Calculated properties

| Formula | Symmetry | Method | Remark | Energy of formation [eV per atom] |
|---|---|---|---|---|
| LaAlH$_{6}$ | Fm$\bar{3}$m, no. 225 | r²SCAN | - | -0.1 |
| Y$_{2}$Pt$_{2}$Te | P$\bar{6}$m2, no. 187 | r²SCAN+rVV10 | - | -1.2 |
| Pb$_{2}$AlTaO$_{6}$ | R$\bar{3}$, no. 148 | r²SCAN | - | -2.5 |
| NbWMoC3 | Amm2 | PET-MAD-S 1.6 (machine-learned potential) | - | -0.3 |
| Be$_{4}$ZnCdSe$_{6}$ | P1, no. 1 | r²SCAN | - | -0.9 |
| SrInN | P4/nmm | optB86b-vdW | - | -0.6 |
| BaSr2SnN | P4/mmm | MACE-MPA-0 (machine-learned potential) | - | -0.6 |
| Pb$_{3}$CdS$_{2}$Se$_{2}$ | R3m, no. 160 | r²SCAN+SOC | - | -0.6 |
| Mg$_{4}$ZnS$_{5}$ | I$\bar{4}$m2, no. 119 | r²SCAN | - | -1.5 |
| MnGa$_{4}$ | Im$\bar{3}$m, no. 229 | r²SCAN | - | -0.1 |
| Cd$_{3}$Zn$_{2}$STe$_{4}$ | Cm, no. 8 | HSE | - | -0.6 |
| NaRbSeO4 | I-4 | MS-B86bl | - | -1.3 |
| SnGe$_{2}$Pb$_{2}$ | Imm2, no. 44 | AM05+SOC | doubtful: it includes the strain energy of another functional's geometry | 0.2 |
| MoWB | Cmcm, no. 63 | PET-MAD-S 1.6 (machine-learned potential) | - | -0.3 |
| PbZnS$_{2}$ | R$\bar{3}$m, no. 166 | GGA-PBEsol | - | -0.5 |
| chalcopyrite LiInS2 | I-42d | SCAN | doubtful: it includes the strain energy of another functional's geometry | -1.1 |
| Mo6AlGe | Pm-3 | r²SCAN+SOC | - | -0.2 |
| Zr$_{3}$TiAg$_{4}$In$_{4}$ | P$\bar{4}$3m, no. 215 | HSE | - | 0.0 |
| BaCu$_{2}$Se$_{2}$ | I4/mmm, no. 139 | HSE | - | -1.1 |
| Li$_{2}$CrOBr$_{5}$ | Cm, no. 8 | GGA-PBEsol | - | -1.2 |
| Ta2Ru3VN6 | P-6m2 | HSE | doubtful: it includes the strain energy of another functional's geometry | 0.0 |
| InGa$_{2}$BAs$_{3}$P | Cm, no. 8 | PET-OMAD-S (machine-learned potential) | - | -0.1 |
| Ni$_{3}$O$_{4}$ | Cmmm, no. 65 | r²SCAN+rVV10 | not the ground state; doubtful | -0.9 |
| PbSi$_{5}$C$_{6}$ | Pmm2, no. 25 | r²SCAN+rVV10 | doubtful: it includes the strain energy of another functional's geometry | 0.0 |